DFT-r2SCAN run on TaAl (P-6m2), (11-20) surface, 5.9 Å film (remark: doubtful: it includes the strain energy of another functional's geometry) finished: surface energy per unit area = 2.2 J m⁻²
DFT-r2SCAN run on SnGeO4 (Pc), point defect Al_Ge, 1 in 4 finished: total magnetic moment per cell = 1 Bohr magnetons, largest local magnetic moment (spin contribution) = 0.424 Bohr magnetons
SevenNet-l3i5 (machine-learned potential) run on AlGaSc2In2N6 (Cm) finished: formation energy from the elements = -0.8 eV/atom
WC run on A15 SnV3 (remark: doubtful) finished: density of electronic states g(E) within roughly 0.4 eV on either side of the Fermi level = 1.234 states/eV per atom
DFT-PBE run on PtIrSi2(010) slab (P21/m), 3.6 Å film finished: mean NN distance = 2.368 Å, extent of the slab's atomic coordinates along the surface normal = 2.433 Å, minimum nearest-neighbour distance = 2.356 Å
SevenNet-l3i5 (machine-learned potential) run on Ni2GeSi (Pmm2) finished: mean atomic volume = 12 A^3/atom
DFT-PBE run on RbFe2As2 (I4/mmm), (101) surface, 7.2 Å film (remark: doubtful: it includes the strain energy of another functional's geometry) finished: surface energy per unit area = 0.8 J m⁻²
r²SCAN+rVV10 run on In2SeS (Cm), two-dimensional structure, 1 layer finished: CBM depth below vacuum = 4.3 eV
DFT (LDA) run on ZrHfN2 (P-6m2), point defect Va_N⁰, 36-atom cell, from the pure elements (remark: doubtful: it includes the strain energy of another functional's geometry) finished: formation energy = 4.7 eV
DFT-r2SCAN run on ZrSSe (P3m1), two-dimensional structure, 2 layers (remark: doubtful) finished: CBM depth below vacuum = 5.1 eV
DFT-PBE run on MoNb(110) slab (I41/amd), 6.7 Å film (remark: doubtful: it includes the strain energy of another functional's geometry) finished: surface energy per unit area = 2.7 J m⁻²
GFN1-xTB (tight binding) run on HfTiSi8C10 (Cm) finished: VRH shear modulus G = 91.22 GPa, Young's modulus E in the Hill approximation = 234.2 GPa, maximum zone-centre phonon frequency ω_max of the modelled cell = 791.4 cm⁻¹, mixing enthalpy with respect to Imm2 TiSi4C5 and Imm2 HfSi4C5 = -24.13 meV atom⁻¹